Calculated properties

TaNbAsP [Imm2, #44], (100) surface, slab thickness = 8.4 Å; PBEsol; DOS near EF (about ±0.2 eV): 0.615 states/eV per atom
Fe2CoNi [Imm2, #44], (100) surface, slab thickness = 7.4 Å; LDA; DOS near EF (about ±0.2 eV): 1.051 states/eV per atom; spin polarization P close to the Fermi level: -62.41 %; maximum local spin moment: 2.851 μ_B
epsilon-Au3In, (100) surface, slab thickness = 4.7 Å; r²SCAN; DOS near EF (about ±0.2 eV): 0.342 states/eV per atom
NbGe2 [I4/mmm, #139], (001) surface, slab thickness = 4.2 Å; r²SCAN; DOS near EF (about ±0.2 eV): 0.553 states/eV per atom
FeCoB2 [Pmc2_1, #26], (010) surface, slab thickness = 3.9 Å; PBEsol; DOS near EF (about ±0.2 eV): 0.950 states/eV per atom; spin polarization P close to the Fermi level: -75.28 %; maximum local spin moment: 2.581 μ_B
AlWMo [I4mm, #107], (100) surface, slab thickness = 6.5 Å; optB88-vdW; DOS near EF (about ±0.2 eV): 0.739 states/eV per atom
InBTeF4 [F-43m]; PBE (remark: doubtful); DOS near EF (about ±0.2 eV): 0.105 states/eV per atom
La3Sc [Imm2], (100) surface, 3.6 Å film; optB88-vdW; DOS near EF (about ±0.2 eV): 2.725 states/eV per atom
NbTi [Cmmm, #65], (100) surface, slab thickness = 6.4 Å; PBE; DOS near EF (about ±0.2 eV): 1.386 states/eV per atom
CoNiGe2 [Pmc2_1, #26], (010) surface, slab thickness = 17.6 Å; LDA; DOS near EF (about ±0.2 eV): 0.384 states/eV per atom
PtPd2Ni3Si3 [Amm2, #38], (010) surface, slab thickness = 21.3 Å; PBEsol; DOS near EF (about ±0.2 eV): 0.285 states/eV per atom
LaYSi [I4/mmm, #139], (100) surface, slab thickness = 6.7 Å; PBEsol; DOS near EF (about ±0.2 eV): 1.472 states/eV per atom
Nb2W2Mo [C2/m, #12], (100) surface, slab thickness = 19.4 Å; LDA; DOS near EF (about ±0.2 eV): 0.586 states/eV per atom
gamma-LiFeO2, (001) surface, slab thickness = 4.2 Å; PBE (remark: not the ground state); DOS near EF (about ±0.2 eV): 0.313 states/eV per atom; spin polarization P close to the Fermi level: -28.49 %; maximum local spin moment: 3.559 μ_B
ThBi2 [P4/nmm, #129], (100) surface, slab thickness = 9.0 Å; PBEsol (remark: doubtful); DOS near EF (about ±0.2 eV): 0.644 states/eV per atom
Pt2GeSi [Pmma, #51]; vdW-DF-C09; DOS near EF (about ±0.2 eV): 0.168 states/eV per atom
TaMoO4 [Pm, #6], free-standing 2D crystal, layer number N = 1; PBE; DOS near EF (about ±0.2 eV): 0.310 states/eV per atom
Pt2Ga3 [P-3m1, #164], (0001) surface, slab thickness = 15.6 Å; PBE; DOS near EF (about ±0.2 eV): 0.209 states/eV per atom
RuCo2, (100) film, about 9 Å thick ({10-12} on the underlying hexagonal axes), with Ir for the outermost Co; LDA; DOS near EF (about ±0.2 eV): 1.508 states/eV per atom; spin polarization P close to the Fermi level: -9.29 %; maximum local spin moment: 1.344 μ_B
FeNi2 [I4/mmm], (110) surface, 8.9 Å film; AM05; DOS near EF (about ±0.2 eV): 1.000 states/eV per atom; maximum local spin moment: 3.017 μ_B
MoAs2 [C2/m, #12], (100) surface, slab thickness = 4.0 Å; PBEsol; DOS near EF (about ±0.2 eV): 0.669 states/eV per atom
YMoSe3 [P3m1, #156]; PBE+rVV10L; DOS near EF (about ±0.2 eV): 0.482 states/eV per atom; spin polarization P close to the Fermi level: 3.86 %; maximum local spin moment: 1.076 μ_B
rock-salt TiN [Fm-3m], (001) surface, 4.2 Å film; LDA; DOS near EF (about ±0.2 eV): 0.511 states/eV per atom
WMoSi4 [C2/m, #12], (100) surface, slab thickness = 15.6 Å; PBE; DOS near EF (about ±0.2 eV): 0.293 states/eV per atom